First-principles data

(10-10)-oriented Au2Pd2Mo surface (P-3m1), 7.2 Å thick film
functional: DFT-HSE06
work function: 4.85 eV